Simulation summary

When Ti5W3CN3 (Imm2) (at 2 GPa) is calculated with DFT-r2SCAN, the volume is 12 Å³ per atom. When AgAuPd2W2 (Imma, No. 74) is calculated with MACE-MPA-0 (machine-learned potential), the formation energy per atom is 0.0 eV/atom.